When a surface Si atom (bonded to 2 Si and 4 Ti, and to Si of the adsorbate; 0.1 Å above the adsorbate-free surface's top heavy atom; one of 2 alike) beside intact adsorbed SiH3 on bare C54-TiSi2(001) (coverage 0.64 per nm²) is calculated with r2SCAN+rVV10 (remark: the thin slab distorts; the surface is metastable, as it has a lower form), the minimum bond distance r_min(Si–Si) is 2.53 Å, the maximum bond distance r_max(Si–Si) is 2.56 Å, the minimum Si–Ti bond length is 2.54 Å, the length of the longest silicon–titanium bond is 2.97 Å and the d(Si–Si) to the adsorbate is 2.33 Å.
We ran r2SCAN+rVV10 on a surface Si atom (bonded to 3 Si, and to N of the adsorbate; 0.3 Å below the adsorbate-free surface's top heavy atom) beside reacted Ta(NtBu)(NEt2)3 (split into C12H29N3Ta (on Si) and C4H10N (on Si)) on bare Si(100), with buckled dimers (p(2×2)) (coverage 0.42 per nm²) (remark: other products may be lower) and found that its minimum bond distance r_min(Si–Si) is 2.38 Å, its maximum bond distance r_max(Si–Si) is 2.51 Å and its distance from surface Si to the bonded N atom of the adsorbate is 1.82 Å.